First-principles data

Task: estimate the RPBE on r2SCAN+rVV10 geometries result for Na single atom on freestanding graphene with a V_6 hole (one C6 ring removed) edged by 6 substitutional N atoms (remark: the same calculation in r2SCAN+rVV10 missed its lab check).
Answer: binding energy (at its deepest site, against the free atom, positive if bound) 4.11 eV and energy relative to an adatom on the pristine sheet (at its deepest site) -3.67 eV

Q: What does r2SCAN+rVV10 give for single Cr atom on freestanding pristine monolayer 1T-PtSe2 (remark: this method missed its lab check)?
A: The binding energy (at its deepest site, against the free atom, positive if bound) is 2.48 eV and the energy relative to bulk Cr (at its deepest site) is 1.27 eV.

Task: estimate the rev-vdW-DF2 result for one Ta atom on free-standing monolayer 1H-TaS2 with one Ta vacancy (remark: the same calculation in r2SCAN+rVV10 missed its lab check).
Answer: binding energy (at its deepest site, against the free atom, positive if bound) 13.68 eV, energy relative to bulk Ta (at its deepest site) -5.42 eV and energy relative to an adatom on the pristine sheet (at its deepest site) -6.34 eV

Task: estimate the r2SCAN+rVV10 result for a lone Pb atom on free-standing graphene with a triangular tetravacancy (central C and its three neighbours missing) singly H-terminated at its 6 rim sites (remark: this method missed its lab check).
Answer: binding energy (at its deepest site, against the free atom, positive if bound) 1.28 eV, energy relative to the free atom (at the transition state for passing through) 0.41 eV, energy relative to bulk Pb (at its deepest site) 1.83 eV, energy relative to bulk Pb (at the transition state for passing through) 3.51 eV, energy relative to an adatom on the pristine sheet (at its deepest site) -0.80 eV and energy relative to an adatom on the pristine sheet (at the transition state for passing through) 0.88 eV

Task: estimate the r2SCAN result for a pair of nitrogen and oxygen interstitials in CuAl2 (copper dialuminide) (space group I4/mcm) (θ-phase supercell with 96 sites, d(N–O) = 4.42 Å, no host neighbors in common, N–Al CN = 4, O–Al CN = 4) (remark: not checked against measurements).
Answer: binding energy (positive if they attract) -0.071 eV

Q: What does RPBE on rescaled r2SCAN geometries give for an interstitial hydrogen atom paired with a substitutional phosphorus atom on the copper site in Cu (copper) (space group Fm-3m) (separated by 3.16 Å, 3 host atoms adjacent to both, 6 Cu around H, 108-site supercell) (remark: not checked against measurements)?
A: The binding energy (positive if they attract) is 0.005 eV.

Task: estimate the r2SCAN+rVV10 result for lone cesium atom on a free-standing one-layer 1T-PtS2 membrane with one missing S atom in the top face (remark: this method missed its lab check).
Answer: binding energy (at its deepest site, against the free atom, positive if bound) 3.46 eV, energy relative to the free atom (at the transition state for passing through) 3.18 eV, energy relative to bulk Cs (at its deepest site) -2.69 eV and energy relative to bulk Cs (at the transition state for passing through) 3.96 eV

Q: What does HSE06+rVV10 on r2SCAN+rVV10 geometries give for one Ta atom on a free-standing 1H-MoS2 monolayer with an S tetravacancy, two adjacent sites vacant in both the top and bottom faces (remark: the same calculation in r2SCAN+rVV10 missed its lab check; a lower state that displaces an atom of the sheet isn't counted)?
A: The binding energy (at its deepest site, against the free atom, positive if bound) is 8.02 eV and the energy relative to an adatom on the pristine sheet (at its deepest site) is -5.09 eV.

Q: What does RPBE on r2SCAN+rVV10 geometries give for one V atom on free-standing monolayer 1H-MoS2 with two neighbouring S vacancies in the upper face (remark: the same calculation in r2SCAN+rVV10 missed its lab check)?
A: The binding energy (at its deepest site, against the free atom, positive if bound) is 3.90 eV, the energy relative to the free atom (at the transition state for passing through) is -1.29 eV, the energy relative to an adatom on the pristine sheet (at its deepest site) is -1.88 eV and the energy relative to an adatom on the pristine sheet (at the transition state for passing through) is 0.73 eV.

Task: estimate the PBEsol on rescaled r2SCAN geometries result for the Al_Ir-N_i pair in Ir (iridium) (space group Fm-3m) (108-site supercell, pair distance 1.79 Å, no shared host neighbors, N coordinated to 3 Ir) (remark: not checked against measurements; the interaction reaches far, so further shells and periodic images may matter).
Answer: binding energy (positive if they attract) 0.503 eV

Task: estimate the rev-vdW-DF2 result for single Au atom on unsupported 1H-phase TaS2 monolayer with one substitutional O at an upper-face S site (remark: the same calculation in r2SCAN+rVV10 missed its lab check).
Answer: binding energy (at its deepest site, against the free atom, positive if bound) 1.78 eV, energy relative to the free atom (at the transition state for passing through) 1.16 eV, energy relative to bulk Au (at its deepest site) 1.59 eV, energy relative to bulk Au (at the transition state for passing through) 4.53 eV, energy relative to an adatom on the pristine sheet (at its deepest site) -0.01 eV and energy relative to an adatom on the pristine sheet (at the transition state for passing through) 2.93 eV

Task: estimate the RPBE on r2SCAN+rVV10 geometries result for one Re adatom on unsupported graphene with a hexagonal hexavacancy, one whole carbon ring taken out (remark: the same calculation in r2SCAN+rVV10 missed its lab check; a second code binds it more weakly).
Answer: binding energy (at its deepest site, against the free atom, positive if bound) 8.41 eV

Q: What does HSE06+rVV10 on r2SCAN+rVV10 geometries give for one Cu atom on free-standing monolayer 1H-WS2 with a vacancy of one W and three of its S neighbours (cut from the upper face) (remark: the same calculation in r2SCAN+rVV10 missed its lab check)?
A: The binding energy (at its deepest site, against the free atom, positive if bound) is 3.58 eV, the energy relative to the free atom (at the transition state for passing through) is -3.49 eV, the energy relative to an adatom on the pristine sheet (at its deepest site) is -2.62 eV and the energy relative to an adatom on the pristine sheet (at the transition state for passing through) is -2.53 eV.

Task: estimate the rev-vdW-DF2 result for single Pt atom on freestanding pristine monolayer 1H-TaS2 (remark: the same calculation in r2SCAN+rVV10 missed its lab check).
Answer: binding energy (at its deepest site, against the free atom, positive if bound) 4.17 eV, energy relative to the free atom (at the transition state for passing through) -1.73 eV, energy relative to bulk Pt (at its deepest site) 1.74 eV and energy relative to bulk Pt (at the transition state for passing through) 4.17 eV

Q: What does RPBE on rescaled r2SCAN geometries give for the substitutional Al-Al pair on Ru sites in Ru (elemental ruthenium) (space group P6_3/mmc) (cell with 96 lattice sites, actual separation 4.36 Å, nominal site separation 4.27 Å, 3 mutual host neighbours) (remark: the same calculation in r2SCAN missed its lab check on indium's pairs in Cu and Ag; the interaction reaches far, so further shells and periodic images may matter)?
A: The binding energy (positive if they attract) is -0.328 eV.

Q: What does RPBE on r2SCAN+rVV10 geometries give for one Rh atom on substrate-free monolayer 1H-MoSe2 with one vacant Mo site (remark: the same calculation in r2SCAN+rVV10 missed its lab check)?
A: The binding energy (at its deepest site, against the free atom, positive if bound) is 7.79 eV, the energy relative to the free atom (at the transition state for passing through) is -4.01 eV, the energy relative to an adatom on the pristine sheet (at its deepest site) is -5.68 eV and the energy relative to an adatom on the pristine sheet (at the transition state for passing through) is -1.90 eV.

Q: What does r2SCAN+rVV10 give for one Bi atom on free-standing monolayer 1H-MoS2 with two neighbouring empty S columns (remark: this method missed its lab check)?
A: The binding energy (at its deepest site, against the free atom, positive if bound) is 2.97 eV, the energy relative to the free atom (at the transition state for passing through) is 0.55 eV, the energy relative to bulk Bi (at its deepest site) is -0.43 eV, the energy relative to bulk Bi (at the transition state for passing through) is 3.10 eV, the energy relative to an adatom on the pristine sheet (at its deepest site) is -2.65 eV and the energy relative to an adatom on the pristine sheet (at the transition state for passing through) is 0.88 eV.

Task: estimate the RPBE on r2SCAN+rVV10 geometries result for one Bi atom on free-standing monolayer 1T-PtSe2 with two Se vacancies, one in each face and as close as they can be (remark: the same calculation in r2SCAN+rVV10 missed its lab check; may not be converged).
Answer: binding energy (at its deepest site, against the free atom, positive if bound) 2.82 eV, energy relative to the free atom (at the transition state for passing through) -1.07 eV, energy relative to an adatom on the pristine sheet (at its deepest site) -2.61 eV and energy relative to an adatom on the pristine sheet (at the transition state for passing through) -0.86 eV

Q: What does r2SCAN give for the substitutional Ti-Ti pair on Al sites in NiAl (nickel monoaluminide) (space group Pm-3m) (isostructural with CsCl, 108 sites per supercell, pair at 4.04 Å with a nominal site separation of 4.05 Å, coordination shells sharing 2 host atoms) (remark: not checked against measurements; may not be converged with the k-mesh)?
A: The binding energy (positive if they attract) is 0.043 eV.

Task: estimate the RPBE on r2SCAN+rVV10 geometries result for one Hf atom on free-standing monolayer 1H-MoS2 with a vacancy of one Mo and three of its S neighbours (cut from the upper face) (remark: the same calculation in r2SCAN+rVV10 missed its lab check).
Answer: binding energy (at its deepest site, against the free atom, positive if bound) 7.70 eV and energy relative to an adatom on the pristine sheet (at its deepest site) -5.76 eV

Q: What does RPBE on rev-vdW-DF2 geometries give for isolated Al atom on defective free-standing ML 1H-TaS2 (one V_S, upper S sublayer) (remark: the same calculation in r2SCAN+rVV10 missed its lab check)?
A: The binding energy (at its deepest site, against the free atom, positive if bound) is 2.86 eV, the energy relative to the free atom (at the transition state for passing through) is 0.12 eV, the energy relative to an adatom on the pristine sheet (at its deepest site) is 0.05 eV and the energy relative to an adatom on the pristine sheet (at the transition state for passing through) is 3.03 eV.

Q: What does HSE06+rVV10 on r2SCAN+rVV10 geometries give for Al adatom on free-standing 1L 1H-MoS2 with a MoS6 nanopore (one Mo and all six S bonded to it absent) (remark: the same calculation in r2SCAN+rVV10 missed its lab check; the empty opening is metastable)?
A: The binding energy (at its deepest site, against the free atom, positive if bound) is 6.98 eV and the energy relative to an adatom on the pristine sheet (at its deepest site) is -5.30 eV.

Q: What does rev-vdW-DF2 on r2SCAN+rVV10 geometries give for a single Ir adatom on free-standing pristine monolayer 1H-WSe2 under 4% biaxial tensile strain (remark: the same calculation in r2SCAN+rVV10 missed its lab check)?
A: The binding energy (at its deepest site, against the free atom, positive if bound) is 4.69 eV and the energy relative to the free atom (at the transition state for passing through) is -3.10 eV.

Q: What does HSE06+rVV10 on r2SCAN+rVV10 geometries give for one Y atom on free-standing graphene with a divacancy (remark: the same calculation in r2SCAN+rVV10 missed its lab check)?
A: The binding energy (at its deepest site, against the free atom, positive if bound) is 5.82 eV, the energy relative to the free atom (at the transition state for passing through) is -3.39 eV, the energy relative to an adatom on the pristine sheet (at its deepest site) is -4.13 eV and the energy relative to an adatom on the pristine sheet (at the transition state for passing through) is -1.70 eV.

Task: estimate the HSE06+rVV10 on r2SCAN+rVV10 geometries result for single Li atom on free-standing monolayer 1H-WSe2 with a V_WSe3 vacancy complex (one W and three neighbouring Se, cut from the upper face) (remark: the same calculation in r2SCAN+rVV10 missed its lab check).
Answer: binding energy (at its deepest site, against the free atom, positive if bound) 2.69 eV, energy relative to the free atom (at the transition state for passing through) -2.41 eV, energy relative to an adatom on the pristine sheet (at its deepest site) -1.51 eV and energy relative to an adatom on the pristine sheet (at the transition state for passing through) -1.23 eV

Q: What does HSE06+rVV10 on r2SCAN+rVV10 geometries give for a single V adatom on free-standing monolayer h-BN containing a B monovacancy with its 3 edge atoms substituted by O (remark: the same calculation in r2SCAN+rVV10 missed its lab check)?
A: The binding energy (at its deepest site, against the free atom, positive if bound) is 0.68 eV, the energy relative to the free atom (at the transition state for passing through) is 1.22 eV, the energy relative to an adatom on the pristine sheet (at its deepest site) is -0.13 eV and the energy relative to an adatom on the pristine sheet (at the transition state for passing through) is 1.77 eV.

Q: What does HSE06+rVV10 on r2SCAN+rVV10 geometries give for one Sb atom on free-standing monolayer 1H-MoS2 with two neighbouring empty S columns (remark: the same calculation in r2SCAN+rVV10 missed its lab check)?
A: The binding energy (at its deepest site, against the free atom, positive if bound) is 3.84 eV, the energy relative to the free atom (at the transition state for passing through) is -1.79 eV, the energy relative to an adatom on the pristine sheet (at its deepest site) is -3.53 eV and the energy relative to an adatom on the pristine sheet (at the transition state for passing through) is -1.49 eV.

Q: What does RPBE on r2SCAN+rVV10 geometries give for single Li atom on freestanding pristine monolayer 1T-HfS2 (remark: the same calculation in r2SCAN+rVV10 missed its lab check)?
A: The binding energy (at its deepest site, against the free atom, positive if bound) is 2.60 eV.

Task: estimate the r2SCAN+rVV10 result for single W adatom on a free-standing pristine GaSe monolayer (remark: this method missed its lab check).
Answer: binding energy (at its deepest site, against the free atom, positive if bound) 4.21 eV and energy relative to bulk W (at its deepest site) 4.15 eV

Task: estimate the PBEsol on rescaled r2SCAN geometries result for the Ti_Al-O_i pair in Al (aluminium) (space group Fm-3m) (periodic simulation cell of 108 sites) (remark: not checked against measurements; takes r2SCAN's k-mesh correction, which is too large for this functional; the interaction reaches far, so further shells and periodic images may matter).
Answer: binding energy (of the most stable configuration found, positive if they attract) 0.108 eV

Task: estimate the HSE06+rVV10 on r2SCAN+rVV10 geometries result for one V atom on a free-standing trigonal-prismatic (1H) WSe2 monolayer missing one Se atom from its upper face (remark: the same calculation in r2SCAN+rVV10 missed its lab check).
Answer: binding energy (at its deepest site, against the free atom, positive if bound) 3.70 eV, energy relative to the free atom (at the transition state for passing through) -0.40 eV, energy relative to an adatom on the pristine sheet (at its deepest site) -2.49 eV and energy relative to an adatom on the pristine sheet (at the transition state for passing through) 0.81 eV

Task: estimate the rev-vdW-DF2 on r2SCAN+rVV10 geometries result for lone tungsten atom on a free-standing one-layer 1T-HfS2 membrane with one missing S atom in the top face (remark: the same calculation in r2SCAN+rVV10 missed its lab check).
Answer: binding energy (at its deepest site, against the free atom, positive if bound) 5.37 eV, energy relative to the free atom (at the transition state for passing through) -3.25 eV, energy relative to an adatom on the pristine sheet (at its deepest site) -0.20 eV and energy relative to an adatom on the pristine sheet (at the transition state for passing through) 1.92 eV